Computed values

When a Zn atom (neighbours O at 1.94, 1.95 and 1.96 Å; H at 1.69 Å; nearest metal In at 2.90 Å; 1.69 Å from the defect) at an O vacancy holding one H (charge +1; as H on metal; the missing O was bonded to 3 In and 1 Zn; nearest metals Zn at 1.8 Å, In at 2.2 Å, In at 2.4 Å, In at 2.6 Å and In at 3.2 Å) in amorphous mixed oxide of indium, gallium and zinc in the atomic proportions 2:1:2 is calculated with HSE06 on r2SCAN geometries (remark: such values missed their lab check; a learned potential made the glass; the sign means little, as η is near 1), the C_Q (e²qQ/h) of ⁶⁷Zn is 16.7 MHz and the asymmetry ηQ of the quadrupole coupling tensor is 0.92.